Calculated properties

## polar orthorhombic (Pca21) HfO₂, (011) growth plane, +1% biaxial strain
r2SCAN meta-GGA results
remark: not checked against measurements
calculated electronic band gap: 4.97 eV

## Hf₀.₅Zr₀.₅O₂ (polar orthorhombic, No. 29) doped with Nb on 12.5% of cation sites and N on 6.25% of anion sites, no applied stress, Hf₁₄Zr₁₄Nb₄O₆₀N₄ quasirandom supercell (one configuration), homogeneous reversal via polar-spacer layer interchange
HSE06 on r2SCAN+rVV10 geometries results
remark: another path to the same state is lower
calculated electronic band gap (at the transition state): 3.98 eV

## tetragonal P42/nmc phase of ZrO₂ with Al (3.12% of cation sites) and Ga (3.12% of cation sites), charge-balanced by vacancies on 1.56% of the O sublattice, fully relaxed, single Zr₃₀AlGaO₆₃ SQS
HSE06 hybrid DFT results
remark: not checked against measurements
calculated electronic band gap (counting any defect levels): 5.54 eV

## rutile cell of 16 TiO₂ formula units with substitution of 1 Ca for Ti and 2 F for O, most stable of the configurations tested, unstressed, P1 space group
DD-PBE0 on r2SCAN+rVV10 geometries results
remark: not checked against measurements; the rutile cell can't hold a distortion that may lower it
calculated electronic band gap: 3.25 eV

## Pca2_1 Hf₀.₅Zr₀.₅O₂:(La,Ga) with 3.12% La and 3.12% Ga on the cation sublattice and 1.56% charge-compensating V_O on the O sublattice, fully relaxed, one Hf₁₅Zr₁₅LaGaO₆₃ SQS, lowest unconstrained polarization switching pathway found for 32 f.u.
HSE06 on r2SCAN+rVV10 geometries results
remark: the saddle is unconfirmed
calculated electronic band gap (at the transition state): 5.39 eV

## strontium-doped HfO₂ in the polar Pca2_1 phase, Sr on 3.12% of cation sites with compensating V_O on 1.56% of O sites, +2% biaxial strain relative to the polar phase's (111) plane, lowest-energy orientation for this phase, one Hf₃₁SrO₆₃ SQS cell
r2SCAN meta-GGA results
remark: not checked against measurements
calculated electronic band gap (counting any defect levels): 4.23 eV

## polar orthorhombic (Pca21) ZrO2 with Gd on 6.25% of the cation sites and compensating vacancies on 1.56% of the O sites, (111) film at -1% biaxial strain, one quasi-random Zr30Gd2O63 cell, uniform polarization reversal with oxygen crossing the cation planes, through Pbcm
HSE06 on r2SCAN+rVV10 geometries results
remark: 4f levels left out
calculated electronic band gap (at the transition state): 4.63 eV

## HfO₂ (Pca2₁) doped with Ti at 6.25% of the cation sublattice, (001) film, ε_xx = ε_yy = -3%, single SQS cell (Hf₃₀Ti₂O₆₄)
HSE06 on r2SCAN+rVV10 geometries results
remark: not checked against measurements
calculated electronic band gap (counting any defect levels): 4.71 eV

## monoclinic polymorph of Hf₀.₅Zr₀.₅O₂ (space group P21/c), -2% biaxial strain relative to the polar phase's (101) plane, lowest-energy orientation for this phase, one Hf₁₆Zr₁₆O₆₄ SQS cell
HSE06 on r2SCAN+rVV10 geometries results
remark: not checked against measurements; the monoclinic phase is strongly distorted
calculated electronic band gap: 6.00 eV

## wurtzite-type GaN with Sc substituting 16.7% of the cations in c-axis-oriented columns, fully relaxed Ga₄₀Sc₈N₄₈ supercell
HSE06 hybrid DFT results
remark: this method missed its lab check
calculated electronic band gap (counting any defect levels): 3.57 eV

## HfO₂ with the monoclinic P21/c structure and 3.12% cationic substitution by Sn, fully relaxed, single Hf₃₁SnO₆₄ SQS
HSE06 on r2SCAN+rVV10 geometries results
remark: not checked against measurements
calculated electronic band gap (counting any defect levels): 5.46 eV

## tetragonal P42/nmc ZrO₂ with Si substituting 6.25% of the cations, 0% biaxial strain relative to the polar phase's (111) plane, lowest-energy orientation for this phase, one Zr₃₀Si₂O₆₄ SQS cell
r2SCAN meta-GGA results
remark: not checked against measurements
calculated electronic band gap (counting any defect levels): 4.60 eV

## wurtzite-structure AlN with 8.33% of its cation sites occupied by B, (0001) film, ε_xx = ε_yy = 0%, single SQS cell (Al₄₄B₄N₄₈)
HSE06 on r2SCAN+rVV10 geometries results
remark: this method missed its lab check
calculated electronic band gap (counting any defect levels): 5.69 eV

## (100) 180° domain wall in orthorhombic Pca21 Zr₀.₇₅Hf₀.₂₅O₂, with the tetragonal pattern reversed and the polar layers in register, cations ordered with one Hf in each 12-atom cell
HSE06 on r2SCAN+rVV10 geometries results
remark: not checked against measurements
calculated electronic band gap (of a single domain, on the supercell's k-mesh): 5.60 eV
calculated electronic band gap (with the walls, on the supercell's k-mesh): 5.39 eV
valence band maximum referenced to the monodomain VBM: 0.14 eV
change in conduction band minimum from the single-domain value: -0.08 eV

## wurtzite AlN with Ca on 12.5% of the cation sites and Hf on 12.5% of the cation sites, stress-free, one quasi-random Al36Ca6Hf6N48 cell
DFT-LDA results
remark: the same calculation in HSE06 missed its lab check
calculated electronic band gap (counting any defect levels): 1.72 eV

## P42/nmc ZrO₂ containing 6.25 cation% Sn and non-compensating O vacancies on 1.56% of the O sublattice, fully relaxed, single Zr₃₀Sn₂O₆₃ SQS
DFT (PBEsol) results
remark: not checked against measurements
calculated electronic band gap (counting any defect levels): 2.65 eV

## polar orthorhombic (Pca21) HfO2 with Gd on 6.25% of the cation sites and compensating vacancies on 1.56% of the O sites, (111) film at +1% biaxial strain, one quasi-random Hf30Gd2O63 cell
r2SCAN meta-GGA results
remark: not checked against measurements; 4f levels left out
calculated electronic band gap (counting any defect levels): 3.92 eV

## antiparallel HfSe₂ homobilayer with the stacking sequence AbC AcB, ε_xx = ε_yy = -4%, atomic planes listed from the bottom, A/B/C for anions and a/b/c for cations
r2SCAN+rVV10 results
remark: not checked against measurements
calculated electronic band gap: 0.24 eV

## perovskite LaAlO3, (001) film at -2% biaxial strain, space group I4/mcm
DD-PBE0 on r2SCAN+rVV10 geometries results
remark: not checked against measurements
calculated electronic band gap: 4.99 eV

## tetragonal (P42/nmc) ZrO₂ doped with Ca on 3.12% of the cation sites, with compensating vacancies on 1.56% and uncompensated vacancies on 3.12% of the O sites, fully relaxed, single Zr₃₁CaO₆₁ SQS
r2SCAN meta-GGA results
remark: not checked against measurements
calculated electronic band gap (counting any defect levels): 1.14 eV

## polar orthorhombic (Pca21) HfO2 with Sc on 6.25% of the cation sites and compensating vacancies on 1.56% of the O sites, (001) film at -3% biaxial strain, one quasi-random Hf30Sc2O63 cell
DFT (PBEsol) results
remark: not checked against measurements
calculated electronic band gap (counting any defect levels): 3.43 eV

## gadolinium-doped tetragonal Hf₀.₅Zr₀.₅O₂ (space group P42/nmc) with Gd on 6.25% of its cation sites and compensating vacancies on 1.56% of its O sites, 0% biaxial strain relative to the polar phase's (111) plane, lowest-energy orientation for this phase, one Hf₁₅Zr₁₅Gd₂O₆₃ SQS cell
r2SCAN meta-GGA results
remark: not checked against measurements; the tetragonal cell is distorted, and is tetragonal only on average; 4f levels left out
calculated electronic band gap (counting any defect levels): 4.40 eV

## tetragonal (P42/nmc) Hf0.5Zr0.5O2 with Ga on 12.5% of the cation sites and compensating vacancies on 3.12% of the O sites, clamped to the polar phase's (001) plane at +2% biaxial strain, in its own lowest orientation, one quasi-random Hf14Zr14Ga4O62 cell
r2SCAN+rVV10 results
remark: not checked against measurements; the tetragonal cell is distorted, and is tetragonal only on average
calculated electronic band gap (counting any defect levels): 4.24 eV

## polar α-In₂Se₃-type monolayer Ga₂Se₃ covered with a monolayer of ZrS₂, cells: 1×1 on 1×1, strained to fit: polar layer, polar-layer dipole: away from ZrS₂, contact side: sixfold (CN = 6)
HSE06 on r2SCAN+rVV10 geometries results
remark: not checked against measurements
calculated electronic band gap: 1.29 eV